First-principles data

crystal & space group & functional & result \\
\hline
tetragonal Rb2AsBr5 & I4mm & r2SCAN with spin–orbit coupling & valence spin splitting 26 meV; valence spin splitting coefficient α 0.23 eV Å; conduction spin splitting 0.00 meV; conduction spin splitting coefficient α 0.11 eV Å \\
monoclinic Sr2V2O4(SeO3)3 & P21/c & r2SCAN with spin–orbit coupling & valence spin splitting 0.00 meV; valence spin splitting coefficient α 0.00 eV Å; conduction spin splitting 0.00 meV; conduction spin splitting coefficient α 0.00 eV Å \\
orthorhombic KLiCu2Cl4 & I222 & r2SCAN with spin–orbit coupling & valence spin splitting 0.00 meV; valence spin splitting coefficient α 0.06 eV Å; conduction spin splitting 0.00 meV \\
Ge & P43212 & r2SCAN with spin–orbit coupling & valence spin splitting 15 meV; conduction spin splitting 2 meV \\
rhombohedral Rb2Ca(SeO3)2 & R-3m & r2SCAN with spin–orbit coupling & valence spin splitting 0.00 meV; valence spin splitting coefficient α 0.00 eV Å; conduction spin splitting 0.00 meV; conduction spin splitting coefficient α 0.00 eV Å \\
Al2S3 & C2/m & r2SCAN with spin–orbit coupling & valence spin splitting 0.00 meV; valence spin splitting coefficient α 0.00 eV Å; conduction spin splitting 0.00 meV; conduction spin splitting coefficient α 0.00 eV Å \\
WO3 & Pbcn & r2SCAN with spin–orbit coupling & valence spin splitting 0.00 meV; valence spin splitting coefficient α 0.00 eV Å; conduction spin splitting 0.00 meV; conduction spin splitting coefficient α 0.00 eV Å \\
RbSrPO4 & Pnma & r2SCAN with spin–orbit coupling & valence spin splitting 0.00 meV; valence spin splitting coefficient α 0.00 eV Å; conduction spin splitting 0.00 meV; conduction spin splitting coefficient α 0.00 eV Å \\
ZnBeSe2 & P3m1 & r2SCAN with spin–orbit coupling & valence spin splitting 0.00 meV; conduction spin splitting 0.00 meV; conduction spin splitting coefficient α 0.09 eV Å \\
triclinic C18H16Cl2N4Pd & P-1 & r2SCAN with spin–orbit coupling & valence spin splitting 0.00 meV; valence spin splitting coefficient α 0.00 eV Å; conduction spin splitting 0.00 meV; conduction spin splitting coefficient α 0.00 eV Å \\
triclinic CaZn2Ti8O19 & P1 & r2SCAN with spin–orbit coupling & valence spin splitting 0.00 meV; conduction spin splitting 0.00 meV \\
KIn2I3 & I4/mmm & r2SCAN with spin–orbit coupling & valence spin splitting 0.00 meV; valence spin splitting coefficient α 0.00 eV Å; conduction spin splitting 0.00 meV; conduction spin splitting coefficient α 0.00 eV Å \\
C10H9Cl2N3Zn & P-1 & r2SCAN with spin–orbit coupling & valence spin splitting 0.00 meV; valence spin splitting coefficient α 0.00 eV Å; conduction spin splitting 0.00 meV; conduction spin splitting coefficient α 0.00 eV Å \\
monoclinic ZnH4C4O4 & C2/c & r2SCAN with spin–orbit coupling & valence spin splitting 0.00 meV; valence spin splitting coefficient α 0.00 eV Å; conduction spin splitting 0.00 meV; conduction spin splitting coefficient α 0.00 eV Å \\
tetragonal KNaMg2P2 & P4mm & r2SCAN with spin–orbit coupling & valence spin splitting 0.00 meV; conduction spin splitting 0.00 meV \\
monoclinic C8H20ClLiO8 & C2/c & r2SCAN with spin–orbit coupling & valence spin splitting 0.00 meV; valence spin splitting coefficient α 0.00 eV Å; conduction spin splitting 0.00 meV; conduction spin splitting coefficient α 0.00 eV Å \\
CsLaMgSe3 & Cmcm & r2SCAN with spin–orbit coupling & valence spin splitting 0.00 meV; valence spin splitting coefficient α 0.00 eV Å; conduction spin splitting 0.00 meV; conduction spin splitting coefficient α 0.00 eV Å \\
triclinic Cd2P2O7·2H2O & P-1 & r2SCAN with spin–orbit coupling & valence spin splitting 0.00 meV; valence spin splitting coefficient α 0.00 eV Å; conduction spin splitting 0.00 meV; conduction spin splitting coefficient α 0.00 eV Å \\
RbBiF6 & R-3 & r2SCAN with spin–orbit coupling & valence spin splitting 0.00 meV; valence spin splitting coefficient α 0.00 eV Å; conduction spin splitting 0.00 meV; conduction spin splitting coefficient α 0.00 eV Å \\
hexagonal Ba7H12Cl2 & P-6 & r2SCAN with spin–orbit coupling & valence spin splitting 0.00 meV; conduction spin splitting 0.00 meV \\
monoclinic Rb2TlYCl6 & P21/c & r2SCAN with spin–orbit coupling & valence spin splitting 0.00 meV; valence spin splitting coefficient α 0.00 eV Å; conduction spin splitting 0.00 meV; conduction spin splitting coefficient α 0.00 eV Å \\
monoclinic Cd2As3I & C2/c & r2SCAN with spin–orbit coupling & valence spin splitting 0.00 meV; valence spin splitting coefficient α 0.00 eV Å; conduction spin splitting 0.00 meV; conduction spin splitting coefficient α 0.00 eV Å \\
monoclinic CsTlI4 & P21/c & r2SCAN with spin–orbit coupling & valence spin splitting 0.00 meV; valence spin splitting coefficient α 0.00 eV Å; conduction spin splitting 0.00 meV; conduction spin splitting coefficient α 0.00 eV Å \\
ZnMoO4 & P21/c & r2SCAN with spin–orbit coupling & valence spin splitting 0.00 meV; valence spin splitting coefficient α 0.00 eV Å; conduction spin splitting 0.00 meV; conduction spin splitting coefficient α 0.00 eV Å \\